Calculated properties

Calculations on gaseous In(Me-amd) (name: (N,N'-dimethylacetamidinato)indium) with G0W0@ωB97X-D3(BJ)//ωB97X-D3(BJ) (remark: not checked against measurements) yield an ionization energy of occupied level 8, counted from the highest, degenerate levels grouped of 14.2 eV, an ionization energy of occupied level 9, counted from the highest, degenerate levels grouped of 14.5 eV, an ionization energy of occupied level 10, counted from the highest, degenerate levels grouped of 15.4 eV, an ionization energy of occupied level 11, counted from the highest, degenerate levels grouped of 16.0 eV, an ionization energy of occupied level 12, counted from the highest, degenerate levels grouped of 17.0 eV and an ionization energy of occupied level 13, counted from the highest, degenerate levels grouped of 20.9 eV.
With harmonic transition-state theory on optB88-vdW//rev-vdW-DF2, we obtain for ScBr3* dissociation to ScBr2* and Br* on the Al/Sc-terminated Al3Sc(111) surface at a preadsorbed H coverage of 10.3 nm⁻² (cell cross-section 1.16 nm^2) (remark: the same calculation in rev-vdW-DF2 missed its lab check on clean surfaces' barriers; the barrier may be too high, as the path starts above the reactants' lowest state; no saddle was found on the path; may be too fast, as any rise to the separated fragments isn't counted) a log10 of the forward rate constant in s⁻¹ at 200 °C of 2.0, a log10 of the forward rate constant in s⁻¹ at 300 °C of 4.1, a log10 of the forward rate constant in s⁻¹ at 400 °C of 5.5 and a log10 of the reactive sticking probability at 300 °C, assuming no blocking by the layer of 0.0.
With r²SCAN + harmonic transition-state theory, we obtain for diffusion of interstitial I in NiAl (nickel monoaluminide) [#221] (lowest-energy state has I occupying an Al site with that Al displaced, I2 partial pressure 1 bar, assuming dilute solution and no compound) (remark: not checked against measurements; the lowest interstitial has a host atom off its site, which may take a high barrier to reach; the small cell strains the interstitial, raising its energy; the small cell strains the saddle, raising its energy; one saddle of the network is mostly a move of host atoms, with an assumed prefactor; reaching this path from the most stable site may cost more) a log10 permeability in atoms/(m·s) at 100 °C of -127.0, a log10 permeability in atoms/(m·s) at 400 °C of -62.5 and a log10 permeability in atoms/(m·s) at 800 °C of -32.6.
Calculations on an O atom (bonded to 4 In at 2.08 to 2.28 Å) (the higher in coupling of 2 such) in glassy In2O3 (undefected host, quenched structure no. 7) with HSE06 on r²SCAN geometries (remark: such values missed their lab check; a learned potential made the glass) yield an oxygen-17 quadrupolar coupling C_Q of -2.26 MHz.
Calculations on cleavage on the (0001) plane of MoSe2 [P63/mmc] (2H polytype) with r²SCAN+rVV10 (remark: this method missed its lab check; leaves out plastic flow and lattice trapping) yield a Griffith critical stress intensity factor K_Ic of 0.132 MPa m^0.5.
With HSE06 on r²SCAN geometries, we obtain for a Ga atom (bonded to 4 O; 3.63 Å from the defect) at an O vacancy holding one H (charge -1; as H on metal; the missing O was bonded to 2 In, 1 Ga and 1 Zn; nearest metals Ga at 1.6 Å, In at 2.1 Å, In at 2.2 Å, Zn at 2.9 Å and Zn at 3.0 Å) in amorphous InGaZnO_x (In/Ga/Zn molar ratio 3/2/1) (remark: such values missed their lab check; a learned potential made the glass; it may ionize in a larger cell; metals trap two of the electrons, and in HSE06 such forms are almost never as stable as charge +1) a gallium-71 quadrupolar coupling C_Q of -10.9 MHz.
With PW6B95-D3(BJ)//ωB97X-D3(BJ), we obtain for the pre-reactive complex for gas-phase ligand exchange between Ta(CH3)Cl4 and Al(CH3)3 to form Ta(CH3)2Cl3 and Al(CH3)2Cl (singlet spin state) (remark: not checked against measurements) an enthalpy minus the summed enthalpies of the isolated reactants, all at 298 K of -30.6 kJ mol⁻¹.
With r²SCAN ΔSCF on r²SCAN+rVV10 geometries, we obtain for a Ga atom (bonded to 3 C, and to O of the surface) of intact adsorbed GaMe3 on hydroxylated (111) surface of MgO with a bridging OH coverage of 13.1 nm⁻² (adsorbed at a surface density of 1.09 × 10¹⁴ per cm²) (remark: not checked against measurements) a Ga 2p3/2 core-level shift with respect to Ga bound to 3 C in gaseous Ga(CH3)3 of -3.52 eV, a ground-state (initial-state) contribution to the Ga 2p3/2 binding-energy shift relative to Ga bonded to 3 C in gaseous GaMe3 of -2.56 eV and a final-state (screening) contribution to the Ga 2p3/2 core-level shift relative to Ga bonded to 3 C in gaseous GaMe3 of -0.96 eV.
Calculations on Ge_2Si≡Ge• near SiO2 on relaxed Si0.25Ge0.75(001) (0.5 Å into the Si0.25Ge0.75 from interface 2, total charge 0, reaction: Ge• + H2O → Ge-OH + H) with r²SCAN+rVV10 (remark: one path at one site in one model; the released atom ends up bonded, not free; an end point may not be fully relaxed; more than one step, with one saddle converged; not checked against measurements) yield a TS energy referenced to the separated reactants, neutral dangling bond and gas-phase H2O of 1.36 eV.
With r²SCAN, we obtain for an In atom (bonded to 6 O; to 4 O without the defect; 3.11 Å from the defect) at interstitial H (charge -1; as a hydroxyl; nearest metals In at 2.6 Å, In at 2.6 Å, In at 2.7 Å, Ga at 3.1 Å and In at 3.1 Å) in amorphous InGaZnO_x (In/Ga/Zn molar ratio 4/1/1) (remark: such values missed their lab check, which had only other elements; a learned potential made the glass; metals trap two of the electrons, and in HSE06 such forms are almost never as stable as charge +1; includes a lasting rearrangement of the glass) a ¹¹⁵In nuclear quadrupole coupling constant (C_Q) of -259 MHz and an electric field gradient asymmetry parameter of 0.42.
With r²SCAN, we obtain for S on O's site next to Zn on Ga's site in beta-Ga2O3 [C2/m] (in its lowest form at each charge) (remark: not checked against measurements) a trace of the relaxation volume tensor for q = +3, EF at the VBM of 18.6 Å3, a charge-state +3 relaxation volume, Fermi level pinned to the conduction band edge of 40.2 Å3, a strain derivative of the defect formation energy, dE_f/dε, for biaxial tension in the (001) plane, q = +3, EF at the VBM of -88 meV/% and a strain sensitivity of the charged-state formation energy at the VBM, q = +3, uniaxial tensile stress along [100], signed per unit tensile strain of 80 meV/%.
Calculations on the aqueous reaction with reactants SiF2(CH3)(OSiH3) and HF and products SiF3(CH3) and SiH3(OH) (1 M in pure H2O, no dissociation, no explicit solvent waters) with ωB97M-V/C-PCM//B3LYP-D4 (remark: checked against only a few measurements) yield a reaction Gibbs energy ΔrG at 25 °C of -18.6 kJ mol⁻¹.
With rev-vdW-DF2, we obtain for SiH4 adsorbed on Si-terminated tetragonal MoSi2(112) precovered with 4.0 PF3 per nm² (cell cross-section 1.24 nm^2) (remark: this method missed its lab check on clean surfaces; the surface itself rearranges; the layer rearranges into a lower form than its reference; an adsorbed state may be short-lived; the layer has a lower arrangement that the search missed; the search may have missed a lower arrangement of the layer) an adsorption energy E_ads (negative = bound) of -0.34 eV and a ΔE_ads relative to the clean surface (positive = weaker adsorption) of -0.11 eV.
With r²SCAN molecular dynamics, we obtain for one impact of a neutral 15 eV Ar atom on chlorine-terminated Si0.5Ge0.5 (100) in the 2×1 reconstruction with singly capped dimer atoms (normal incidence (polar angle 0°), impact parameter 0.1 Å to the highest atom (Cl), 0.10 Å to Cl 2.0 Å above the top and 0.75 Å to Ge at the top, slab temperature 0 K, depths below the host's topmost atom, negative above) (remark: one trajectory, not a mean) a kinetic energy of the substrate at t = 1.3 fs of 0.00 eV, a kinetic energy of the substrate at t = 8.9 fs of 0.00 eV, a kinetic energy of the substrate at t = 16.6 fs of 0.02 eV, a kinetic energy of the substrate at t = 25.1 fs of 0.83 eV, a kinetic energy of the substrate at t = 29.5 fs of 2.96 eV and a kinetic energy of the substrate at t = 54.4 fs of 11.64 eV.
With RPBE ΔSCF on r²SCAN+rVV10 geometries, we obtain for a C atom (in C8H13Pt; bonded to H, 2 C and Pt, and to Ta of the surface) of reacted Pt(MeCp)Me3 (split into C8H13Pt (on Ta) and CH3 (on Ta)) on clean Ta(110) (adsorbed at a surface density of 0.81 × 10¹⁴ per cm²) (remark: not checked against measurements; other products may be lower) a core-level C 1s binding-energy shift (relative to C bonded to H, 2 C and Pt in gaseous Pt(MeCp)Me3, a mean over 2 such atoms, after adding the adsorbate-free surface's work function) of -1.14 eV.
With PBEsol ΔSCF on r²SCAN+rVV10 geometries, we obtain for a C atom (bonded to 3 H and C; one of 2 alike) of intact adsorbed acetylacetone (enol) on pristine In0.5Ga0.5As (110) facet (adsorbed at a surface density of 0.69 × 10¹⁴ per cm²) (remark: its lab check passed, but had no case like this; the alloy is an ordered stand-in; less sure, as electrons probably drifted into a level that the hole pulls down) a BE(C 1s) relative to E_vac of the surface prior to adsorption (single-line experimental calibration) of 290.26 eV.